{"formula": "Pt1 Ru1 Ta2 (1 0 0)", "sg": "I4/mmm", "case": "d_slab = 8.1 Å", "xc": "DFT (PBEsol)", "surface energy γ [J/m^2]": 3.07}
{"formula": "Al1 As5 B2 Ga2 (11-20)", "sg": "R3m", "case": "d_slab = 3.7 Å", "xc": "DFT (PBEsol)", "remark": "doubtful: this method may have relaxed the cell to another structure than the given one", "ionisation energy [eV]": 5.40}